{"compound": "cubic KCsF2", "space_group": "Fm-3m", "method": "r²SCAN+rVV10", "E_f [eV per atom]": -2.8}
{"compound": "cubic ZnNiAs", "space_group": "F-43m", "method": "DFT (r2SCAN)", "E_f [eV per atom]": -0.3}
{"compound": "orthorhombic LiNaI2", "space_group": "Pmn2_1", "method": "DFT (r2SCAN)", "E_f [eV per atom]": -1.4}
{"compound": "PHF2", "space_group": "P21/m", "method": "r²SCAN+rVV10", "E_f [eV per atom]": -1.5}
{"compound": "orthorhombic CdK2Te2", "space_group": "Immm", "method": "r²SCAN+rVV10", "E_f [eV per atom]": -0.9}
{"compound": "trigonal Be4ScP4", "space_group": "P-3m1", "method": "DFT (r2SCAN)", "E_f [eV per atom]": -0.6}
{"compound": "Ba2ZnBr6", "space_group": "Fm-3m", "method": "DFT (r2SCAN)", "E_f [eV per atom]": -1.9}
{"compound": "triclinic PdK2H8F12", "space_group": "P-1", "method": "r²SCAN+rVV10", "E_f [eV per atom]": -1.9}
{"compound": "CsRbO2", "space_group": "C2/c", "method": "DFT (r2SCAN)", "E_f [eV per atom]": -1.1}
{"compound": "wolframite-type NbGaO4", "method": "r²SCAN+rVV10", "E_f [eV per atom]": -2.6}
{"compound": "cation-ordered rock salt NbLi3O4", "method": "PBE0", "E_f [eV per atom]": -2.5}
{"compound": "hexagonal AlGaLa", "space_group": "P-6m2", "method": "DFT (r2SCAN)", "E_f [eV per atom]": -0.7}
{"compound": "cubic BeRuNiSi", "space_group": "F-43m", "method": "DFT (r2SCAN)", "E_f [eV per atom]": -0.6}
{"compound": "trigonal ZrNbO7P", "space_group": "P-3", "method": "DFT (r2SCAN)", "E_f [eV per atom]": -3.0}
{"compound": "tetragonal TiZrBa2S6", "space_group": "I4", "method": "r²SCAN+rVV10", "E_f [eV per atom]": -2.0}
{"compound": "trigonal Mn2CaSb2", "space_group": "P-3m1", "method": "DFT (r2SCAN)", "E_f [eV per atom]": -0.6}